{"formula": "InAlI4", "sg": "P21/m", "xc": "r²SCAN+rVV10", "crystallographic density Dx [g cm⁻³]": 4.38, "energy relative to competing phases [meV/atom]": -32, "E_coh [eV atom⁻¹]": 2.73}
{"formula": "Sc₂SnO₂", "sg": "#139", "xc": "r²SCAN+rVV10", "crystallographic density Dx [g cm⁻³]": 4.73, "energy relative to competing phases [meV/atom]": 87, "E_coh [eV atom⁻¹]": 6.24, "density of states at the Fermi level [per eV per atom]": 0.17}
{"formula": "Ca14Ti13H2O39", "sg": "Pm", "xc": "r²SCAN+U", "crystallographic density Dx [g cm⁻³]": 3.80, "energy relative to competing phases [meV/atom]": 32}
{"formula": "Ba12Zr9Mo2O36", "sg": "R-3m", "xc": "r2SCAN", "crystallographic density Dx [g cm⁻³]": 6.19, "energy relative to competing phases [meV/atom]": 4, "E_coh [eV atom⁻¹]": 6.61}
{"formula": "ScInI6", "sg": "P-31m", "xc": "r2SCAN", "crystallographic density Dx [g cm⁻³]": 4.44, "energy relative to competing phases [meV/atom]": 40, "E_coh [eV atom⁻¹]": 2.75}
{"formula": "h-W₂N₃", "case": "nonmagnetic calculation", "xc": "r2SCAN", "crystallographic density Dx [g cm⁻³]": 11.80, "E_coh [eV atom⁻¹]": 6.24, "density of states at the Fermi level [per eV per atom]": 0.371}
{"formula": "Ni4Ta2O9", "sg": "P-3c1", "xc": "r²SCAN+U", "crystallographic density Dx [g cm⁻³]": 7.73, "energy relative to competing phases [meV/atom]": 17}
{"formula": "Be₆Al₂O₉", "sg": "#162", "xc": "r2SCAN", "crystallographic density Dx [g cm⁻³]": 3.28, "E_coh [eV atom⁻¹]": 6.29}
{"formula": "ordered LiIn₀.₂₅Ga₀.₇₅O₂", "sg": "#212", "xc": "r²SCAN+rVV10", "crystallographic density Dx [g cm⁻³]": 5.39, "E_coh [eV atom⁻¹]": 4.72}
{"formula": "Fe₇Al₃B₈", "sg": "#191", "xc": "r2SCAN", "crystallographic density Dx [g cm⁻³]": 6.01, "energy relative to competing phases [meV/atom]": 64, "E_coh [eV atom⁻¹]": 5.39, "density of states at the Fermi level [per eV per atom]": 0.23}
{"formula": "ordered Rb₀.₂₅K₀.₇₅Te", "sg": "#25", "xc": "r²SCAN+rVV10", "crystallographic density Dx [g cm⁻³]": 3.33, "energy relative to competing phases [meV/atom]": 64, "E_coh [eV atom⁻¹]": 2.66}
{"formula": "GeMoO₅", "sg": "#85", "xc": "r²SCAN+U", "crystallographic density Dx [g cm⁻³]": 4.74, "energy relative to competing phases [meV/atom]": 54}
{"formula": "Rb₃Ba₂La₃Pt₄Zn₄C₁₂", "sg": "#164", "xc": "r²SCAN+rVV10", "crystallographic density Dx [g cm⁻³]": 6.00, "energy relative to competing phases [meV/atom]": 27, "E_coh [eV atom⁻¹]": 5.54, "density of states at the Fermi level [per eV per atom]": 0.43}
{"formula": "Li₂NbNi₉Cu₂Sb₄", "sg": "#139", "xc": "r2SCAN", "crystallographic density Dx [g cm⁻³]": 8.22, "energy relative to competing phases [meV/atom]": 61, "E_coh [eV atom⁻¹]": 4.07, "density of states at the Fermi level [per eV per atom]": 0.46}
{"formula": "Nd₈Ni₄O₁₇", "sg": "#141", "xc": "r²SCAN+U", "crystallographic density Dx [g cm⁻³]": 7.59, "energy relative to competing phases [meV/atom]": 45, "density of states at the Fermi level [per eV per atom]": 0.10}
{"formula": "CuZrTiO5", "sg": "P212121", "xc": "r²SCAN+U+rVV10", "crystallographic density Dx [g cm⁻³]": 5.34, "energy relative to competing phases [meV/atom]": 26}
{"formula": "La₂Ta₂O₇Br₂", "sg": "#12", "xc": "r2SCAN", "crystallographic density Dx [g cm⁻³]": 6.84, "energy relative to competing phases [meV/atom]": 71, "E_coh [eV atom⁻¹]": 6.70}
{"formula": "K₂Si₂O₅", "sg": "#67", "xc": "r2SCAN", "crystallographic density Dx [g cm⁻³]": 2.31, "energy relative to competing phases [meV/atom]": 29, "E_coh [eV atom⁻¹]": 5.51, "experiment": "K2Si2O5 (phase not stated): density = 2.456 g/cm³ (298 K)"}
{"formula": "BiCuS", "sg": "#1", "xc": "r2SCAN", "crystallographic density Dx [g cm⁻³]": 7.06, "energy relative to competing phases [meV/atom]": 75, "E_coh [eV atom⁻¹]": 3.21, "density of states at the Fermi level [per eV per atom]": 0.09}
{"formula": "CsPd₄Se₂Cl₄", "sg": "#121", "xc": "r2SCAN", "crystallographic density Dx [g cm⁻³]": 4.90, "energy relative to competing phases [meV/atom]": 16, "E_coh [eV atom⁻¹]": 3.33, "density of states at the Fermi level [per eV per atom]": 0.21}
{"formula": "Mn5Si", "sg": "C2/m", "xc": "r2SCAN", "crystallographic density Dx [g cm⁻³]": 6.12, "energy relative to competing phases [meV/atom]": 71, "E_coh [eV atom⁻¹]": 3.58, "density of states at the Fermi level [per eV per atom]": 0.76}
{"formula": "Pr₄Sc₃Ni₃", "sg": "#186", "xc": "r2SCAN", "crystallographic density Dx [g cm⁻³]": 6.07, "energy relative to competing phases [meV/atom]": 169, "density of states at the Fermi level [per eV per atom]": 1.21}
{"formula": "PdAsP", "sg": "#198", "xc": "r2SCAN", "crystallographic density Dx [g cm⁻³]": 6.92, "energy relative to competing phases [meV/atom]": 47, "E_coh [eV atom⁻¹]": 3.83, "density of states at the Fermi level [per eV per atom]": 0.05}
{"formula": "Ti₂Nb₂Sb₂N₃", "sg": "#164", "xc": "r2SCAN", "crystallographic density Dx [g cm⁻³]": 6.95, "energy relative to competing phases [meV/atom]": 164, "E_coh [eV atom⁻¹]": 5.73, "density of states at the Fermi level [per eV per atom]": 0.41}